compound	space group	theory	remark	result
Li2PaPuSe4	P2/m, no. 10	r²SCAN	-	calculated Eg (insulating spin channel) 2.60 eV
Ni2Pt2Zn3	C2/m, no. 12	r²SCAN	-	cell volume per atom 13.0 Å3/atom
Hf2Ni2Ir4B	I4/mmm, no. 139	r²SCAN	-	B 2p orbital occupancy per atom 2.7; centroid of the occupied B 2p PDOS (EF = 0) -5.59 eV
Sc2S	P6_3/mmc, no. 194	HSE	-	largest unsigned sphere-projected magnetic moment among scandium sites 0.33 μ_B
C16H13IN2S	P-1, no. 2	r2SCAN+rVV10	-	effective electron mass at 26° to the a* axis 3.2 m_0; me* at 7° from [1−1−1] 9.3 m_0; me* at 11° from [01−1] 30 m_0
K2TbYSe4	P2/m, no. 10	r2SCAN+rVV10	-	K 3p orbital occupancy per atom 6.0; mean energy of the filled potassium 3p states measured from the valence band edge -13.14 eV; Tb 5d orbital occupancy per atom 1.8; Y 4d orbital occupancy per atom 1.7; Se 4p orbital occupancy per atom 4.9; mean energy of the filled selenium 4p states measured from the valence band edge -1.56 eV
Ac4TiO4Se4	C2/m, no. 12	HSE	-	calculated min. direct gap 1.57 eV; calculated band gap including spin-orbit coupling 1.47 eV; calculated min. direct gap (incl. SOC) 1.47 eV
CuCdF4	I4/mcm	r²SCAN	-	bulk modulus K 104 GPa
Na3HfF7	Cm, no. 8	r²SCAN	-	mean Bader charge on sodium atoms 0.91 e; mean Bader charge on hafnium atoms 2.91 e; mean Bader charge on fluorine atoms -0.81 e
Sr2IrZn3Sn4	P-4m2	r²SCAN	-	shortest Zn–Sn bond length 2.65 Å; shortest Ir–Sn bond length 2.68 Å; shortest Sr–Sn bond length 3.50 Å
TaIrB3	Cmcm, no. 63	r²SCAN	-	real part of the dielectric function at 633 nm 0.95; imaginary permittivity ε″ at 633 nm 22
Zr3Pd2Pt	P2_1/m, no. 11	r²SCAN	-	electronic density of states at the Fermi level N(EF) 0.69 per eV per atom
RuRhInSn	Pmmm, no. 47	r²SCAN	-	electronic density of states at the Fermi level N(EF) 0.40 per eV per atom
AgSe2	Pnnm	r²SCAN	metallic, and in good metals electrons carry most of the heat	electron thermal conductivity ke at 300 K (WF law) 21 W/(m K); bulk modulus divided by modulus of rigidity 3.49; P-wave velocity VP 3.54 km/s; speed of sound (transverse waves) 1.61 km/s; average sound velocity 1.82 km/s; Debye temp. 189 K; minimum lattice contribution to the thermal conductivity 0.46 W/(m K)
HfPS	Immm, no. 71	r²SCAN	-	resistivity–mean free path product along the worst axis 267 ×10⁻¹⁶ Ω m²
ordered In0.8Ga0.2	P4/nbm, no. 125	r²SCAN	-	colour parameter L* 93; CIELAB a* 0.00; CIELAB yellow-blue coordinate b* 0.00; chroma in the CIE L*a*b* colour space 0.00